crystal, symmetry, theory, result
FrTlF2, C2/m, HSE06, calculated E_gap 4.67 eV
TlCaFeCl5, C2/c, r2SCAN+U+rVV10, "hole effective mass along the b axis 8.6 m0; a-axis hole mass mh,a 9.5 m0"